First-principles data

the product complex of the gas-phase ligand exchange Rh(acac)(cod) + SiH3N(CH3)2 → Rh(N(CH3)2)(cod) + SiH3OC(CH3)(CHC(CH3)(O)), singlet; acac: acetylacetonate, cod: 1,5-cyclooctadiene by ωB97X-D3(BJ) → Si-O distance (bond that the reaction forms) 1.85 Å, Si-O Mayer bond order (bond that the reaction forms) 1.31
second intermediate in the aqueous cleavage of the Si-O bond of Si(CF3)(OH)2-OSiH3 (a cluster model of a low-k film or a silane's monolayer) by water (helped by H3PO4), 3 further explicit waters, etchant at 1 mol/L, associative path; at this point: adduct by B3LYP-D4/C-PCM → Si-O distance (bond to the leaving group) 1.777 Å
transition state in the aqueous cleavage of the Si-O bond of SiH(CH3)2-OSiH3 (a cluster model of a silylated oxide or low-k film) by water, 3 further explicit waters, in pure water, direct path with no adduct; at this point: Si-O forms, Si-O breaks and 4 H transfers by B3LYP-D4/C-PCM → Si-O distance (bond to the leaving group) 1.978 Å, magnitude of the imaginary frequency 341 cm-1, Si-O distance (forming bond) 1.836 Å, angle between the forming bond and the bond to the leaving group 166 degrees
first transition state in the aqueous cleavage of the Si-O bond of Si(OH)3-OSO2OH (a cluster model of SiO2 in sulfuric acid) by H3PO4 with H3O⁺, 3 further explicit waters, etchant at 1 mol/L, its parts already together, associative path; at this point: Si-O forms and H transfer by B3LYP-D4/C-PCM → Si-O distance (bond to the leaving group) 1.664 Å, magnitude of the imaginary frequency 157 cm-1, Si-O distance (forming bond) 2.326 Å, angle between the forming bond and the bond to the leaving group 82 degrees
TS3, acid (H3O⁺) hydrolysis of the Si-O bond of SiF3-OSiH3 (SiO2 cluster), aq., 2 further explicit waters, etchant at 1 mol/L, associative path; at this point: Si-O breaks by B3LYP-D4/C-PCM → Si-O distance (bond to the leaving group) 2.222 Å, magnitude of the imaginary frequency 128 cm-1
third transition state in the aqueous cleavage of the Si-O bond of Si(NH2)(OH)2-OSiH3 (a cluster model of silicon oxynitride) by OH⁻ with N(CH3)4⁺, 3 further explicit waters, etchant at 1 mol/L, its parts already together, associative path; at this point: H transfer by B3LYP-D4/C-PCM → Si-O distance (bond to the leaving group) 1.759 Å, magnitude of the imaginary frequency 804 cm-1
first reaction intermediate in the scission of the Si–O linkage of Si(OSiH3)2(OH)–OH (modelling SiO2) by H3PO4 assisted by H3O⁺ in water, 3 further explicit waters, etchant at 1 mol/L, its parts already together, associative path; at this point: adduct by B3LYP-D4/C-PCM → Si-O distance (bond to the leaving group) 1.672 Å
second intermediate in Si–O bond cleavage of SiF3-OSiF3 (SiO2 cluster model) by H3PO4 in water, 3 further explicit waters, etchant at 1 mol/L, associative path; at this point: adduct by B3LYP-D4/C-PCM → Si-O distance (bond to the leaving group) 1.724 Å